First-principles data

1. cubic K2O(111)/cubic BeTe(110) interface: r2SCAN+rVV10 with HSE06 band edges valence band discontinuity ΔEv (positive if higher in K2O) 1.21 eV, conduction band discontinuity ΔEc (positive if higher in K2O) 2.05 eV
2. Pm-3m TlBr(110) on Pm-3m BaSnO3(110), fit 4: r2SCAN+rVV10 with HSE06 band edges valence band discontinuity ΔEv (positive if higher in TlBr) 1.20 eV, conduction band discontinuity ΔEc (positive if higher in TlBr) 0.467 eV